Computed values

compound, space group, case, functional, remark, result
baddeleyite (ZrO₂), -, "Al–Hf complex (Al_Zr–Hf_Zr), charge -1, atom: O with 1 Al at 1.86 Å, 1 Zr at 2.03 Å and 1 Hf at 2.14 Å, 1.9 Å from the defect", PBEsol ΔSCF on r2SCAN geometries, such values missed their lab check, O 1s core-level shift relative to the same site in the perfect crystal -0.21 eV; O 1s binding energy minus its site-averaged value in the defect-free lattice -0.44 eV
Mo diffusing along the Rh(111)/TiN(111) CSL interface (Ti termination), -, "matched at 16:13 surface cells, rotated by 13.9°, TiN strained by -0.4% and -0.4%", RPBE, the same calculation in r2SCAN missed its lab check; an idealized interface, energy penalty for substitutional occupancy by Mo relative to its most stable state there 0.00 eV
clean wz-ZnO(10-10) surface, -, "ordered monolayer of the sulfonic acid C4H10O3S (R-SO3H → RSO3* + H*, R = butyl, H* on a surface anion), 2.39 molecules per nm², 2 per cell", r2SCAN+rVV10 on rev-vdW-DF2 geometries, this kind of calculation missed its lab check; such changes were mostly too negative, "surface-dipole contribution to the work function change on coating (vacuum-level step, no band bending) 0.22 eV"
gaseous Rh(NMe2)2, -, name: bis(dimethylamido)rhodium, G0W0@ωB97X-D3(BJ)//ωB97X-D3(BJ), not checked against measurements, "binding energy of occupied level 19, counted from the highest, with levels of like energy grouped 19.8 eV; binding energy of occupied level 20, counted from the highest, with levels of like energy grouped 22.6 eV; binding energy of occupied level 21, counted from the highest, with levels of like energy grouped 27.1 eV"
a-InGaO (In:Ga = 1:1), -, "Ga atom (bonded to 5 O; 3.48 Å from the defect) at an O vacancy with one H 2.1 Å away (charge -1; as H on metal; the missing O was bonded to 1 In and 2 Ga; the metals nearest to the vacant site are Ga at 1.4 Å, In at 1.7 Å, Ga at 2.5 Å, Ga at 3.4 Å and Ga at 3.4 Å)", r2SCAN meta-GGA, "not checked against measurements; a learned potential made the glass; the structure isn't a minimum in HSE06; metals trap two of the electrons, and in HSE06 such forms are almost never as stable as charge +1; without the cell's charged background, about 0.2 eV higher per unit of positive charge; with the core hole its sign may differ", "initial-state gallium 1s core-electron binding energy minus its mean value in the film without defects -0.09 eV; Ga 1s binding energy shift without final-state effects, relative to the same atom in the absence of the defect 0.02 eV"
all-amorphous Al₂O₃-on-SiO₂ stack, -, O atom (bonded to 1 H at 0.96 Å and 1 Si at 1.61 Å with an angle of 117°; bonded to the added H; 1.8 Å into the amorphous SiO2 from the interface) at interstitial H (charge +1; 2.3 Å into the amorphous SiO2 from the interface) in a stack, HSE06 ΔSCF, atoms' shifts narrowly missed their lab check; one small model of the interface; includes a wider rearrangement of the stack, change in the same atom's O 1s binding energy on introducing the defect 0.74 eV
C on Si's site with added H near the interface of nitrided SiO2 on the polar faces of 4H-SiC, -, "0.7 Å into the 4H-SiC from interface 1, the Si face, (0001), of 4H-SiC against nitrided SiO2", HISS, one site in one model; the passivant doesn't stay bonded at the defect; the same calculation in HSE06 missed its lab check, E(+1/0) − EV in terms of the 4H-SiC valence band edge 1.74 eV; E(0/-1) − EV in terms of the 4H-SiC valence band edge 2.92 eV
"In-Ga-Zn oxide (amorphous, 1:3:6 metal atomic ratio)", -, "O atom (bonded to 1 In, 1 Ga and 2 Zn; 2.79 Å from the defect) at interstitial H (charge -1; as H on metal; nearest metals In at 1.8 Å, Zn at 1.9 Å, Zn at 2.5 Å, Zn at 3.0 Å and Zn at 3.0 Å)", r2SCAN meta-GGA, "not checked against measurements; a learned potential made the glass; usually not the lowest form at this charge; without the cell's charged background, about 0.2 eV higher per unit of positive charge; with the core hole its sign may differ", "initial-state oxygen 1s core-electron binding energy minus its mean value in the film without defects -0.06 eV; O 1s binding energy shift without final-state effects, relative to the same atom in the absence of the defect -0.05 eV"
"In-Ga-Zn oxide (amorphous, 2:1:2 metal atomic ratio)", -, "91 O atoms, defect-free, quenched sample 7", r2SCAN meta-GGA, not checked against measurements; a learned potential made the glass, "mean O 1s core-level binding-energy shift in the initial-state approximation for the 6 sites coordinated by 2 In and 1 Ga, referenced to the mean of all O sites 0.17 eV; mean O 1s core-level binding-energy shift in the initial-state approximation for the 4 sites coordinated by 2 In and 2 Ga, referenced to the mean of all O sites 0.34 eV; mean deviation of the initial-state 1s binding energy from the all-oxygen average for the 9 oxygen atoms bonded to 2 In, 1 Ga and 1 Zn 0.12 eV; mean O 1s core-level binding-energy shift in the initial-state approximation for the 7 sites coordinated by 2 In and 1 Zn, referenced to the mean of all O sites -0.36 eV; mean O 1s core-level binding-energy shift in the initial-state approximation for the 8 sites coordinated by 2 In and 2 Zn, referenced to the mean of all O sites -0.27 eV; mean O 1s core-level binding-energy shift in the initial-state approximation for the 6 sites coordinated by 3 In and 1 Ga, referenced to the mean of all O sites -0.18 eV"
low-cristobalite SiO₂(101) (single-silanol coverage: 4.9 nm⁻²), -, "band of the C-C stretch of CH bonded to two C and Ru (mixed with the bend of CH bonded to two C and Ru; the higher in wavenumber of 2 such; 2 modes per cell) at the reacting site before the step O-Ru(C5H5)* + H2O → O-Ru(OH)* + CpH (earlier: RuCp2 binds at O-H and loses Cp as CpH), 1.6 nm² cell", DFT (PBEsol), not checked against measurements, per-cell infrared absorption intensity for light polarized normal to the surface 0.4 km/mol
anatase TiO₂, I4₁/amd, "Co-for-Ti substitution, net spin 4 μB at charge -1 and 3 μB at charge -2", HSE06 hybrid DFT, such values missed their lab check, Franck–Condon relaxation energy in charge state -1 after a vertical transition from charge state -2 0.88 eV; Huang–Rhys S of the final charge state -1 after a vertical transition at the geometry of charge state -2 14; effective phonon frequency ħΩ for charge state -1 in the -1/-2 configuration coordinate diagram 55 meV; Franck–Condon relaxation energy in charge state -2 after a vertical transition from charge state -1 0.86 eV; Huang–Rhys S of the final charge state -2 after a vertical transition at the geometry of charge state -1 15; effective phonon frequency ħΩ for charge state -2 in the -1/-2 configuration coordinate diagram 51 meV
transition state for the gas-phase ligand-exchange reaction Ti(CH₃)Br₃ + Al(CH₃)₃ → Ti(CH₃)₂Br₂ + Al(CH₃)₂Br, -, "singlet path, step 1 of 2", ωB97X-D3(BJ), -, distance between the Ti and Br atoms whose bond is broken in the reaction 2.40 Å; MBO(Ti–Br) for the bond broken during the reaction 0.93; distance between the Al and C atoms whose bond is broken in the reaction 1.98 Å; MBO(Al–C) for the bond broken during the reaction 0.98; Ti–C separation for the bond created by the reaction 3.17 Å; bond order (Mayer) of the Ti–C bond formed on going from reactants to products 0.10